Task: estimate the DFT-PBEsol result for Ca₂IrPdZn (Imm2, #44).
Answer: cell volume per atom 20.2 Å³/atom

Q: What does DFT-HSE06 give for RhAsS (Pmn21) (on the lattice of CoAsS)?
A: The calculated Eg (direct) is 1.611 eV and the median optical excitation energy is 4.643 eV.

Task: estimate the DFT-r2SCAN result for TaZn₈ (I4/mmm, #139) (on the lattice of TaAu8).
Answer: average nearest-neighbour interatomic distance 2.862 Å and mean Zn-site bond distance (CN = 10) 2.872 Å

Task: estimate the DFT-r2SCAN result for Ba6MoW3O18 (R3).
Answer: directional harmonic mean hole mass ⟨1/mh*⟩⁻¹ 4.428 m_e

Q: What does MACE-MPA-0 (machine-learned potential) give for Ti₂Cr₂CN₃ (Cmm2, #35) (+1.5% uniaxial strain along [001])?
A: The cell volume per atom is 9.1 Å³/atom.

Task: estimate the vdW-DF-C09 result for Pd7In (I4/mmm) (at 2.5 GPa).
Answer: density of states within about 0.2 eV of the Fermi energy 1.252 states/eV per atom

Task: estimate the DFT-HSE06 result for Y₆Ga₂CN (P4/mmm, #123) (remark: doubtful: it includes the strain energy of another functional's geometry).
Answer: enthalpy of formation -0.89 eV per atom

Task: estimate the DFT-r2SCAN result for defect chalcopyrite HgGa₂Se₄ (I-4, #82) (+2% uniaxial strain along [001]).
Answer: unit cell dimension a 5.765 Å, c-axis lattice parameter 11.06 Å, crystallographic density Dx 5.923 g/cm³, average nearest-neighbour interatomic distance 2.462 Å, shortest center-to-vertex distance in the Hg coordination polyhedron 2.675 Å and d_max from Hg to its first coordination shell 2.675 Å
Measurements on unstrained HgGa2Se4 (I-4) find a = 5.7 Å. Measurements on unstrained HgGa2Se4 (defect chalcopyrite, I-4) find a density of 6.18 g/cm³.

Q: What does r2SCAN-L give for CsLi₂Cl₃ (P-4m2, #115)?
A: The electron effective mass m* is 0.72 m_e.

Task: estimate the DFT-PBEsol result for Ag2HgSiS4 (Pmn21) (-1.5% biaxial strain in the (001) plane).
Answer: onset energy of strong light absorption (abs. coeff. 10/μm) 2.183 eV, R(589 nm) 28.27 %, 589 nm refractive index 3.212, extinction coefficient at 589 nm 0.412, 193 nm refractive index 1.997 and extinction coefficient at 193 nm 1.695

Q: What does WC give for Al₃NAs₂ (P-3m1, #164)?
A: The density of states within about 0.2 eV of the Fermi energy is 0.257 states/eV per atom.

Q: What does DFT-r2SCAN give for In₃N₂Sb (P31m, #157) (+1% uniaxial strain along [0001])?
A: The cell volume per atom is 21.1 Å³/atom.

Task: estimate the DFT-HSE06 result for Mg₂V₃O₈ (C2/m, #12) (-3% biaxial strain in the (001) plane).
Answer: net spin moment 0.08 μB/atom

Task: estimate the vdW-DF2 result for Li₂TlGaSe₄ (I-42m, #121) (+3% shear strain between [001] and [110]).
Answer: calculated Eg (direct) 0.689 eV

Task: estimate the PET-OMat-S (machine-learned potential) result for Mo₅S₆ (P-31c, #163).
Answer: enthalpy of formation -0.45 eV per atom

Q: What does AM05 give for Co₅Ag₃ (P3m1, #156) (no spin)?
A: The density of states within about 0.2 eV of the Fermi energy is 2.355 states/eV per atom.

Task: estimate the DFT-HSE06 result for Pb2GeI6 (R-3m).
Answer: electron effective mass m* 0.41 m_e

Task: estimate the BEEF-vdW result for NiSn (C2/m).
Answer: density of states within about 0.2 eV of the Fermi energy 0.392 states/eV per atom

Q: What does DFT-r2SCAN give for SnPb₂S₃ (P-3m1, #164)?
A: The cell volume per atom is 26.0 Å³/atom.

Task: estimate the DFT-r2SCAN result for CaCd (Fd-3m).
Answer: crystallographic density Dx 4.986 g/cm³, average nearest-neighbour interatomic distance 3.207 Å, unit cell dimension a 7.407 Å and shortest interatomic distance involving Cd 3.207 Å

Q: What does AM05 give for MgAg₂TiSe₄ (I-4, #82)?
A: The enthalpy of formation is -0.66 eV per atom.

Q: What does revTPSS give for CsAlSe₂ (Immm, #71) (at 8 GPa)?
A: The cell volume per atom is 25.8 Å³/atom.

Task: estimate the MACE-MPA-0 (machine-learned potential) result for Sc₆C (P-31m, #162).
Answer: cell volume per atom 21.7 Å³/atom

Task: estimate the DFT-r2SCAN result for BaCrF₆ (Fm-3m, #225) (spins parallel).
Answer: density of states within about 0.4 eV of the Fermi energy 0.522 states/eV per atom, spin polarization P close to the Fermi level 100 % and highest spin magnetic moment among all atomic sites 1.670 μ_B